Simulation summary

Mo substituting for Al at the (101)[010] symmetric tilt grain boundary in θ-CuAl2 (1.08 solute atoms per nm²) was studied in RPBE (remark: not checked against measurements; a lower structure of the clean boundary exists), where its segregation energy relative to the equivalent site in bulk CuAl$_2$ (negative if bound), most stable site equals -0.27 eV.